ZnS (zinc(II) sulfide) [Pa-3, #205], P dopant on a S site by r²SCAN+rVV10, against HSE06's band edges → EC − ED 1.44 eV, acceptor transition level of the dopant relative to the valence-band maximum 0.98 eV, deepest defect transition level, from the nearer of the VBM and CBM 0.98 eV